Calculated properties

Crystal	Symmetry	Case	Theory	Remark	Result
OSTh	No. 129	(100) slab, 7.9 Å film	TPSS	-	electron affinity 2.69 eV
CdS2SeZn2	No. 44	(100) slab, 4.0 Å film	DFT (PBE)	-	mean distance to the nearest neighbour 2.323 Å; distance between the film's outermost nuclei 4.393 Å; shortest distance between two atoms 2.259 Å
NaCl-type CsI	-	(110) slab, 13.9 Å film	MACE-MPA-0 (machine-learned potential)	-	surface energy 0.18 J/m2
La4Hf3ZrO14	R-3m	-	DFT (PBE)	doubtful	electron effective mass 2.71 m_e